compound; space group; system; functional; VBM depth below vacuum [eV]
β-N4Si3(0001); -; 4.4 Å film; GGA-PBE; 5.82
As2CaGa2(11-20); R-3m, rhombohedral; 8.1 Å film; GGA-PBE; 3.73
Al2As3GaIn3P3(010); Cm, monoclinic; 12.3 Å film; PBE0@PBE; 5.95
MoTe4W; Pmma, orthorhombic; ultrathin sheet, 1 layer; GGA-PBEsol; 4.84
SnGe; P63mc; (10-10) surface, 11.2 Å film, hydrogen-capped; DFT-LDA; 4.50
In3Ga2P3As2; Imm2; (010) surface, 4.0 Å film; r2SCAN meta-GGA; 5.31
SSeZn2(11-20); P3m1, trigonal; 7.8 Å film; r2SCAN meta-GGA; 6.25
MgSSeZn(11-20); P3m1, trigonal; 8.1 Å film; HSE06@PBE; 6.80